Computed values

- Ca3SeSi3 [Cmmm]: vdW-DF-C09 highest Gamma-point phonon wavenumber of the calculated cell 601.7 cm⁻¹
- Br3F [Cmc2_1]: rVV10 (remark: without LO-TO splitting) highest Γ-point phonon frequency 377 cm⁻¹